When In3Al3Sc2O12 (space group R3) is calculated with DFT (PBEsol), the E_form is -2.65 eV atom⁻¹.
We ran DFT-LDA on AuCuSn2 (space group P312) (remark: doubtful: it includes the strain energy of another functional's geometry) and found that its E_form is -0.13 eV atom⁻¹.
When a sheet of 3R-MoS2 (3-layer) is calculated with HSE06 hybrid DFT (remark: doubtful), the conduction band minimum below the vacuum level is 4.00 eV. When MoS2 (P63/mmc) is measured, the electron affinity is 4 eV.
When a sheet of 2H-WTe2 (space group P63/mmc) (4 layers) is calculated with HSE06@PBE, the conduction band minimum below the vacuum level is 3.46 eV.
When a Pb_Ga center (site 3 of 3) in AlGa3As2P2 (space group P1) (1 of 12 replaced) is calculated with r2SCAN meta-GGA, the substitution energy E_sub is 2.24 eV.
We ran HSE06@PBE on the (010) Al3YN4 surface (space group Cm) (6.6 Å thick) and found that its conduction band minimum below the vacuum level is 2.12 eV.
When HfAg2BaO4 (space group C2/m) is calculated with MACE-MPA-0 (machine-learned potential), the bulk modulus K is 82 GPa.
We ran PET-OMat-S (machine-learned potential) on a Sn_Al center (site 1 of 5) in Al5Ga2As5Sb2 (space group Cm) (1 of 15 replaced) and found that its substitution energy E_sub is 1.13 eV.